First-principles data

According to HSE06, HgZnF4 in Cmmm has a computed band gap of 3.41 eV.